Computed values

According to HSEsol, a neutral In-on-Mg antisite (InMg) (site 3 of 5) in tetragonal Mg14InBi (P4/mmm, no. 123) (32-atom simulation cell) has a N(E) within ~0.4 eV of EF of 0.365 states/eV per atom.